Calculated properties

compound  system  functional  remark  d(Si–Cl) at the TS (bond formed) [Å]  TS bond length of the Si–Cl bond that is cleaved [Å]  lower bound on the TS imaginary frequency [cm^-1]
Cl-passivated Si(110)  reaction SiH3(g) + Cl* → SiH3Cl(g) (abstraction by a radical) at a surface Si atom, 1.25 nm² slab cell  r²SCAN+rVV10  includes the strain of a crowded layer  2.81  2.14  139